Computed values

crystal & space group & system & theory & remark & result \\
\hline
molybdenite (MoS$_{2}$) & P6$_{3}$/mmc & vacancy-H pair (Va$_{\mathrm{S}}$–H$_{\mathrm{i}}$), 2H phase, experimental lattice constants, charge state -1, C_3v symmetry & r2SCAN & - & ⟨d(H–Mo)⟩ over 3 Mo neighbors of the defect H 2.039 Å; net μ$_{spin}$ 2 μ_B \\
Ca-doped wurtzite ZnO with Ca on 25% of cation sites & - & (0001) film, -3% biaxial strain, Zn$_{36}$Ca$_{12}$O$_{48}$ SQS cell, homogeneous polarization switching via the h-BN-like structure & PBEsol & not checked against measurements & polarization switching barrier 260.8 meV per formula unit; ΔE(reversed − initial), same dopant site occupancy 4.9 meV per formula unit; ½ΔP on switching, c-axis component 86.5 μC/cm2 \\
o-Hf$_{0.5}$Zr$_{0.5}$O$_{2}$(100) on a-SiO$_{2}$ & - & O atom (bonded to 1 Si at 1.65 Å, 1 Zr at 2.07 Å and 1 Hf at 2.47 Å; 3.6 Å from the defect's centre; at the interface) at an O vacancy with added 2 H (charge +2; 0.7 Å into the amorphous SiO2 from the interface) in a stack & PBEsol ΔSCF on HSE06 geometries & atoms' shifts narrowly missed their lab check; one small model of the interface; the alloy is an ordered stand-in; includes a wider rearrangement of the stack & O 1s core-level shift relative to the same atom in the defect-free structure 0.62 eV; initial-state contribution to the O 1s core-level shift relative to the same atom without the defect 0.67 eV; O 1s ΔBE, final-state part (with defect minus without, same atom) -0.05 eV \\
AlN(0001) with a 3:4 ratio of adsorbed F to top-layer Al & - & C atom (in CH3; bonded to 3 H, and to Al of the surface) of reacted InMe3 (split into C2H6In (on Al and F) and CH3 (on Al)), surface coverage 1.00 nm⁻² & HSE06 ΔSCF on r2SCAN+rVV10 geometries & its lab check passed, but had no case like this; the slab has an unscreened polarization field; the slab's own field lowers the top's lines by roughly 0.55 eV against the substrate's; other products may be lower & E$_{B}$(C 1s) (adsorbate-free surface E$_{vac}$ = 0, calibrated to one experimental line) 288.65 eV \\